formula  system  method  result
delta-tungsten mononitride  (11-20) facet, t_film = 10.0 Å  GGA-PBE  mean distance to the nearest neighbour 2.151 Å; distance between the film's outermost nuclei 8.460 Å; shortest distance between two atoms 2.106 Å
tetradymite-type Sb₂SeTe₂  two-dimensional (2D) nanosheet, thickness of 2 layers  PBE+D3(BJ)  mean distance to the nearest neighbour 2.984 Å; height between the outermost atoms 16.88 Å; mean spacing of the layers 9.821 Å